First-principles data

We ran SCAN+rVV10 on La2NiZnC (P4/mmm) and found that its average volume per atom is 20.8 Å³/atom.

We ran DFT-r2SCAN on CaNi4O4S4 (C2/m) and found that its E_form is -0.89 eV atom⁻¹.

We ran DFT-PBEsol on Cd3Ga4Mg4Zn (P-43m) (remark: without LO-TO splitting) and found that its maximum zone-center phonon frequency (no LO-TO splitting) is 240 1/cm.

We ran DFT-r2SCAN on Cd3STe2 (C2) and found that its average distance from the Cd site to the atoms in its nearest-neighbour shell is 2.735 Å.

When GeMg4Pt2Sn (P-6m2) is calculated with DFT-PBEsol, the lowest zone-center optical phonon frequency (negative if imaginary) is 54.97 1/cm.

When Cd3Hg3S2Se4 (P-3m1) (on the lattice of Cd3Sn3S2Se4) is calculated with DFT-PBEsol (remark: without LO-TO splitting), the maximum zone-center phonon frequency (no LO-TO splitting) is 215 1/cm.

We ran DFT-HSE06 on Cs2RbAsF6 (Fm-3m) (+1.6% uniaxial strain along [110], other dimensions held) (remark: without LO-TO splitting) and found that its maximum zone-center phonon frequency (no LO-TO splitting) is 473 1/cm.

We ran DFT-PBEsol on Ag2B2SSe3 (C2) (remark: doubtful) and found that its harmonic average of the effective mass of holes over crystal directions is 0.319 m_e.